DFT results

Calculations on a Zn atom (bonded to 5 O at 2.00 to 2.27 Å) (the higher in coupling of 2 such) in amorphous InGaZnO4 of low density (5.24 g/cm³) (defect-free, quenched sample 6) with HSE06 on r²SCAN geometries (remark: such values missed their lab check; a learned potential made the glass) yield a QCC C_Q for Zn-67 of 28.3 MHz.